DFT results

According to r²SCAN+rVV10, the reaction Mo(NMe2)4 → C8H23MoN4* + H* (by C-H scission, on the surface's metal atoms; Mo(NMe2)4 = tetrakis(dimethylamido)molybdenum) on clean (100)-oriented TiN surface (slab cell with a surface area of 1.16 nm²) (remark: not checked against measurements; other bonds change too) has an E(adsorbed products) − E(separated reactants) of -3.65 eV.
According to rev-vdW-DF2, the reaction MoCl4* + SiCl3* → MoCl3* + SiCl4* on Si-terminated hexagonal MoSi2(10-11) (remark: this method puts whole depositions too far uphill; the surface itself rearranges) has a reaction energy with each species adsorbed separately of -0.24 eV.
According to HSE06-D3(BJ)//r²SCAN+rVV10, the etch step (*O)3Sn(OH) + HF(g) + H2O(g) → (*O)3SnF + H2O(g) + H2O(g) (HF replacing OH, with H2O as the proton's relay; Sn in place of the reacting Si atom) on α-cristobalite SiO2(101) with 4.9 single silanols per nm² (1.63 nm² cell) (remark: not checked against measurements) has an overall reaction energy (isolated reactants to isolated products) of -0.09 eV, a relative energy of the adsorbed product state (separated reactants = 0) of -1.40 eV and an energy required to desorb both gaseous products of 1.31 eV.
According to optB88-vdW//rev-vdW-DF2, formation of cyclo[C(CC)CCHCHCHCH]* and H* from cyclo[C(CC)CHCHCHCHCH]* on the Mo(111) facet (remark: not checked against measurements) has a reaction energy with each species adsorbed separately of -0.25 eV.
At the rev-vdW-DF2 level, the reaction H2* → 2 H* on Ru(0001) precovered with 7.9 H per nm² (1.02 nm² cell) (remark: not checked against measurements) shows a reaction energy with each species adsorbed separately of -0.66 eV.
At the rev-vdW-DF2//r²SCAN+rVV10 level, the reaction Ru(chd)(CO)3 → RuC8H7O2* + H* + CO* (in which further bonds part too; Ru(chd)(CO)3 = tricarbonyl(1,3-cyclohexadiene)ruthenium) on bare Cu(111) (0.88 nm² cell) (remark: not checked against measurements; other bonds change too) shows an E(adsorbed products) − E(separated reactants) of -0.69 eV.
According to optB88-vdW//rev-vdW-DF2, the reaction hfac* + O* → CF3C(O)CC(CF3)O* + OH* on Ir(211) (hfac: hexafluoroacetylacetonate) (remark: not checked against measurements) has a reaction energy with each species adsorbed separately of 0.02 eV.
At the rev-vdW-DF2 on r²SCAN+rVV10 geometries level, the reaction Hf-O + H2 → Hf-H + H-O of one molecule with one Hf-O bond in amorphous HfO2 (at one 1.92 Å bond picked for a low transition state, with the attacked Hf bonded to 7 O, and the leaving O to 2 Hf at an angle of 113° to the bond) (remark: the same calculation in r2SCAN+rVV10 missed its lab check on reaction energies; a learned potential made the glass; other bonds change too; the search is unsure in glasses with a metal; the attacked bond doesn't fully break) shows an energy of the product minus that of the free molecule plus the empty glass of 0.42 eV.
According to optB88-vdW//r²SCAN+rVV10, the reaction Si-H* + Ru(dmpd)2 → Si-Ru(dmpd)* + Hdmpd (with further changes of bonds; Ru(dmpd)2 = bis(2,4-dimethylpentadienyl)ruthenium) on Si(100)-(2×1) with H-Si-Si-H surface dimers (one H per dimer atom) (slab cell with a surface area of 1.18 nm²) (remark: not checked against measurements; other bonds change too) has an overall reaction energy, separated reactants to separated products of -0.12 eV and a desorption energy E_des of the gas-phase product of 0.62 eV.
At the r²SCAN+rVV10 level, the reaction [CH3S]* + MoCl5 → Cl* + [CH3S]MoCl4 at a full inhibitor layer of methanethiol (bound by MeSH + OH* → CH3S* + H2O; 4.5 per nm²) on amorphous Al2O3 with 7.2 OH per nm² (1.11 nm² cell) (remark: not checked against measurements; one patch of a glass that a learned potential made; the slab has a lower form) shows an overall reaction energy, separated reactants to separated products of -0.90 eV.
According to r²SCAN+rVV10//rev-vdW-DF2, NbH3(a) → NbH2(a) + H(a) on the Si-terminated (10-12) face of NbSi2 (remark: this method puts whole depositions too far uphill; the surface itself rearranges) has a reaction energy with each species adsorbed separately of -0.39 eV.
According to HSE06-D3(BJ)//r²SCAN+rVV10 with a ωB97M-V cluster correction, the etch step (*Ge)GeCl3 + *Ge-Cl → *Ge-*Ge + GeCl4(g), where the two that stay were already bonded before the step (GeCl4 leaving, with a neighbour's Cl; once the site has reacted with 2 HCl) on Ge(100)-(2×1) surface with every surface dimer terminated by one Cl per atom (A = 1.28 nm² per surface cell) (remark: not checked against measurements; includes the strain of a crowded layer) has a ΔE_rxn before desorption of the products of 0.82 eV.